We ran DFT-r2SCAN on a Zn atom (bonded to 4 O; 2.23 Å from the defect) at an O vacancy (charge +2; the missing O was bonded to 2 Ga and 2 Zn; nearest metals Ga at 1.9 Å, Zn at 2.2 Å, Zn at 2.3 Å, Ga at 3.3 Å and Zn at 3.6 Å) in amorphous Ga-Zn oxide (Ga:Zn = 1:1) (remark: such values missed their lab check; a learned potential made the glass; includes a lasting rearrangement of the glass) and found that its ⁶⁷Zn quadrupole coupling C_Q (eQV_zz/h) is 41.3 MHz and its asymmetry parameter η of the electric field gradient tensor is 0.67.
When a Zn atom (bonded to 5 O; to 6 O without the defect; 3.55 Å from the defect) at interstitial H (charge +1; as a hydroxyl; nearest metals Ga at 2.4 Å, Ga at 2.5 Å, Zn at 2.5 Å, Ga at 2.6 Å and Ga at 3.4 Å) in amorphous Ga-Zn oxide (Ga:Zn = 2:1) is calculated with LAK on r2SCAN geometries (remark: such values missed their lab check; a learned potential made the glass; includes a lasting rearrangement of the glass), the ⁶⁷Zn quadrupole coupling C_Q (eQV_zz/h) is -21.2 MHz.
When a Zn atom (bonded to 3 O; to 4 O without the defect; 2.46 Å from the defect) at an O vacancy holding one H (charge +1; as H on metal; the missing O was bonded to 1 In and 3 Zn; nearest metals Zn at 1.7 Å, Zn at 2.2 Å, In at 2.2 Å, Zn at 2.5 Å and Zn at 3.2 Å) in amorphous In-Zn oxide (In:Zn = 1:3) is calculated with LAK on r2SCAN geometries (remark: such values missed their lab check; a learned potential made the glass), the ⁶⁷Zn quadrupole coupling C_Q (eQV_zz/h) is 51.8 MHz.
We ran HSE06 on r2SCAN geometries on a Zn atom (bonded to 4 O; 3.85 Å from the defect) at an O vacancy (charge +2; the missing O was bonded to 2 Ga and 1 Zn; nearest metals Ga at 1.9 Å, Zn at 2.2 Å, Zn at 3.3 Å, Zn at 3.5 Å and Zn at 3.5 Å) in amorphous Ga-Zn mixed oxide with a molar Ga-to-Zn ratio of 1:5 (remark: such values missed their lab check; a learned potential made the glass; includes a lasting rearrangement of the glass) and found that its ⁶⁷Zn quadrupole coupling C_Q (eQV_zz/h) is 30.5 MHz.
When a Zn atom (bonded to 4 O at 1.99 to 2.10 Å) in amorphous In-Ga-Zn oxide (In:Ga:Zn = 2:1:3) (defect-free, quenched sample 6) is calculated with DFT-r2SCAN (remark: such values missed their lab check; a learned potential made the glass), the ⁶⁷Zn quadrupole coupling C_Q (eQV_zz/h) is -21.3 MHz and the asymmetry parameter η of the electric field gradient tensor is 0.71.
When a Zn atom (bonded to 4 O at 1.90 to 2.11 Å) in amorphous In-Zn oxide (In:Zn = 1:2) (defect-free, quenched sample 7) is calculated with DFT-r2SCAN (remark: such values missed their lab check; a learned potential made the glass), the ⁶⁷Zn quadrupole coupling C_Q (eQV_zz/h) is 27.0 MHz and the asymmetry parameter η of the electric field gradient tensor is 0.77.
When a Zn atom (bonded to 4 O; 3.69 Å from the defect) at an O vacancy (charge 0; the missing O was bonded to 1 In and 3 Zn; nearest metals Zn at 1.3 Å, Zn at 1.5 Å, Zn at 2.1 Å, In at 2.6 Å and In at 3.4 Å) in amorphous In-Zn mixed oxide with a molar In-to-Zn ratio of 1:5 is calculated with HSE06 on r2SCAN geometries (remark: such values missed their lab check; a learned potential made the glass; includes a lasting rearrangement of the glass), the ⁶⁷Zn quadrupole coupling C_Q (eQV_zz/h) is 36.4 MHz.
When a Zn atom (with a share of the trapped electrons; neighbours O at 1.98, 2.09 and 2.12 Å; nearest metal Zn at 2.55 Å; 1.58 Å from the defect) at an O vacancy (charge 0; the missing O was bonded to 1 In, 1 Ga and 2 Zn; nearest metals Zn at 1.6 Å, Zn at 1.7 Å, In at 2.2 Å, Ga at 2.4 Å and Zn at 2.8 Å) in amorphous In-Ga-Zn-O (In:Ga:Zn = 1:3:6) is calculated with DFT-r2SCAN (remark: such values missed their lab check; a learned potential made the glass), the ⁶⁷Zn quadrupole coupling C_Q (eQV_zz/h) is -18.6 MHz and the asymmetry parameter η of the electric field gradient tensor is 0.74.
When a Zn atom (bonded to 4 O; 2.54 Å from the defect) at interstitial H (charge +1; as a hydroxyl; nearest metals Ga at 2.4 Å, Zn at 2.5 Å, Zn at 2.5 Å, Zn at 2.7 Å and Zn at 2.7 Å) in amorphous Ga-Zn mixed oxide with a molar Ga-to-Zn ratio of 1:2 is calculated with DFT-r2SCAN (remark: such values missed their lab check; a learned potential made the glass; includes a lasting rearrangement of the glass), the ⁶⁷Zn quadrupole coupling C_Q (eQV_zz/h) is 30.1 MHz and the asymmetry parameter η of the electric field gradient tensor is 0.65.
We ran DFT-r2SCAN on a Zn atom (bonded to 3 O and 1 H; to 3 O without the defect; 2.00 Å from the defect) at interstitial H (charge -1; as H on metal; nearest metals Zn at 1.8 Å, In at 2.0 Å, Zn at 2.0 Å, Ga at 3.1 Å and Zn at 3.6 Å) in amorphous In-Ga-Zn-O (In:Ga:Zn = 1:3:2) (remark: such values missed their lab check; a learned potential made the glass; usually not the lowest form at this charge; includes a lasting rearrangement of the glass) and found that its ⁶⁷Zn quadrupole coupling C_Q (eQV_zz/h) is -42.7 MHz and its asymmetry parameter η of the electric field gradient tensor is 0.58.
We ran HSE06 on r2SCAN geometries on a Zn atom (bonded to 4 O; to 5 O without the defect; 2.41 Å from the defect) at an O vacancy holding two H (charge +2; as one H on metal and a hydroxyl; the missing O was bonded to 3 In and 1 Zn; nearest metals In at 2.1 Å, In at 2.1 Å, In at 2.6 Å, Zn at 2.9 Å and In at 3.2 Å) in amorphous In-Zn mixed oxide with a molar In-to-Zn ratio of 2:1 (remark: such values missed their lab check; a learned potential made the glass) and found that its ⁶⁷Zn quadrupole coupling C_Q (eQV_zz/h) is 30.9 MHz.
When a Zn atom (bonded to 4 O; 3.54 Å from the defect) (the lower in coupling of 2 such) at an O vacancy (charge +2; the missing O was bonded to 1 In and 2 Zn; nearest metals Zn at 2.0 Å, In at 2.1 Å, Zn at 2.4 Å, Zn at 3.4 Å and Zn at 3.4 Å) in amorphous In-Zn mixed oxide with a molar In-to-Zn ratio of 1:1 is calculated with LAK on r2SCAN geometries (remark: such values missed their lab check; a learned potential made the glass; includes a lasting rearrangement of the glass), the ⁶⁷Zn quadrupole coupling C_Q (eQV_zz/h) is 16.0 MHz.
We ran HSE06 on r2SCAN geometries on a Zn atom (bonded to 4 O; 3.58 Å from the defect) at interstitial H (charge +1; as a hydroxyl; nearest metals Zn at 2.4 Å, Zn at 2.6 Å, Zn at 2.8 Å, Ga at 2.9 Å and In at 3.0 Å) in amorphous In-Ga-Zn-O (In:Ga:Zn = 1:1:2) (remark: such values missed their lab check; a learned potential made the glass; includes a lasting rearrangement of the glass) and found that its ⁶⁷Zn quadrupole coupling C_Q (eQV_zz/h) is 27.2 MHz.
We ran LAK on r2SCAN geometries on a Zn atom (bonded to 4 O; 3.40 Å from the defect) at interstitial H (charge -1; as H on metal; nearest metals Ga at 1.6 Å, Ga at 1.9 Å, Zn at 3.1 Å, In at 3.1 Å and Ga at 3.4 Å) in amorphous In-Ga-Zn-O (In:Ga:Zn = 2:1:2) (remark: such values missed their lab check; a learned potential made the glass; usually not the lowest form at this charge; includes a lasting rearrangement of the glass) and found that its ⁶⁷Zn quadrupole coupling C_Q (eQV_zz/h) is 35.2 MHz.
We ran DFT-r2SCAN on a Zn atom (bonded to 4 O and 1 H; to 4 O without the defect; 1.67 Å from the defect) at interstitial H (charge -1; as H on metal; nearest metals Zn at 1.6 Å, Zn at 1.7 Å, Ga at 3.0 Å, Ga at 3.1 Å and Zn at 3.6 Å) in amorphous In-Ga-Zn-O (In:Ga:Zn = 1:1:4) (remark: such values missed their lab check; a learned potential made the glass; usually not the lowest form at this charge) and found that its ⁶⁷Zn quadrupole coupling C_Q (eQV_zz/h) is -15.1 MHz and its asymmetry parameter η of the electric field gradient tensor is 0.67.